DFT results

Formula; Space group; Case; Functional; Result
Ta3SnS6; P63/mcm; (11-20) biaxial strain, ε = -0.8%; DFT-PBEsol; out-of-plane strain ε_⊥ for the (11-20) orientation 0.340 %
Sc2Ge2Te5; P3m1; 14% unlike-species pairs, P3m1 ordering; rev-vdW-DF2; average volume per atom 29 A^3/atom
Mg2ScSbO2; I4/mmm; at 4 GPa; LAK; near-Fermi-level density of states (DOS, window half-width ≈ 0.2 eV) 0.020 states/eV per atom
ordered HgS0.5Te0.5; P-4m2; [001] axis strained uniaxially by +0.5%; r2SCAN+rVV10; average volume per atom 30 A^3/atom
PtNi3GeSi3; Pm; -; WC; near-Fermi-level density of states (DOS, window half-width ≈ 0.2 eV) 0.300 states/eV per atom
CdGeCl6; -; atomically thin sheet; DFT-PBEsol; E_vac − E_CBM 5.0 eV
La2CrVO6; P4/mmm; -; DFT-PBE; ΔH_f -2.8 eV/atom
WSTe; Pm; [010] axis strained uniaxially by -3%; r2SCAN+D3(BJ); "longest center-to-vertex distance in the W coordination polyhedron 2.905 angstrom; mean transverse normal strain 0.903 %"